First-principles data

UZnBa2O6 (Fm-3m)
functional: HSE06 hybrid DFT
high-frequency dielectric constant: 4.17
refractive index n: 2.04
Δn: 0.000
below-bandgap Fresnel reflectance: 0.117
electronic polarisability: 18.2 Å³ per formula unit

AgAsSeS (Pm)
functional: HSE06 hybrid DFT
high-frequency dielectric constant: 16.7
refractive index n: 4.08
Δn: 1.857
below-bandgap Fresnel reflectance: 0.368
electronic polarisability: 17.8 Å³ per formula unit

rhombohedral cesium trichlorogermanate
functional: HSE06 hybrid DFT
high-frequency dielectric constant: 3.74
refractive index n: 1.93
Δn: 0.043
below-bandgap Fresnel reflectance: 0.101
electronic polarisability: 17.5 Å³ per formula unit

Ag2BaGeTeS3 (P1)
functional: HSE06 hybrid DFT
high-frequency dielectric constant: 6.33
refractive index n: 2.52
Δn: 0.233
below-bandgap Fresnel reflectance: 0.186
electronic polarisability: 31.0 Å³ per formula unit